First-principles data

formula	symmetry	system	method	remark	highest Γ-point phonon frequency [1/cm]
SrAuCuSi2	I-4m2	uniaxial ε_[001] = +1.6%, ε_⊥ = 0	PET-OMAD-S (machine-learned potential)	without LO-TO splitting	342
ordered KCuSe0.25S0.75	Imm2	ε_biax = -1.2% in the (010) plane	DFT (r2SCAN)	without LO-TO splitting	333
ordered In0.25Ga0.75P0.25Sb0.75	P3m1	+1% uniaxial deformation along [0001]	GAM	without LO-TO splitting	310
FeSi2	P42/mnm	on the lattice of FeGe2	SevenNet-0 (machine-learned potential)	without LO-TO splitting	413
W2ZnSi3	P4mm	-	DFT-PBEsol	without LO-TO splitting	390
V2CO	I4_1/amd	-	DFT-PBEsol	without LO-TO splitting	725
MoSiGe	P3_212	-	hybrid DFT (HSE06)	without LO-TO splitting	369
Cs2BeO2	I4/mmm	-	DFT (r2SCAN)	without LO-TO splitting	1451
marcasite-type iron diselenide	Pnnm	under 4 GPa	PET-OMAD-S (machine-learned potential)	without LO-TO splitting	322
AgTlTe	Pnma	-	DFT-PBEsol	without LO-TO splitting	142
TiNbVBi	I4/mmm	ε_biax = +0.5% in the (100) plane	PET-OMAD-S (machine-learned potential)	without LO-TO splitting	236
CuTl3Sb2Te2	P-4m2	-	DFT-PBEsol	without LO-TO splitting	161